DFT results

crystal & space group & functional & states at the Fermi level [per eV per atom] \\
\hline
In$_2$Bi$_2$Te$_5$ & P-3m1 & r2SCAN+rVV10 & 0.46 \\
Nb$_2$Y$_2$C$_3$ & C2/m & r2SCAN meta-GGA & 0.42 \\
PaCs$_6$O$_6$ & R-3 & r2SCAN+rVV10 & 0.54 \\
Ca8Si11 & Imm2 & r2SCAN meta-GGA & 0.39 \\
PtPd$_2$CuO$_6$ & Cmmm & r2SCAN+U & 0.15 \\
IrRhRuTi & Pmmm & r2SCAN meta-GGA & 1.04 \\
Sn$_5$InNi$_3$ & C2/m & r2SCAN meta-GGA & 0.28 \\
Zr5Ru & P4/mmm & r2SCAN meta-GGA & 0.94 \\